First-principles data

Within G0W0 with spin-orbit coupling, MgCdO2 [R-3m] is found to have a calculated bandgap energy of 3.41 eV.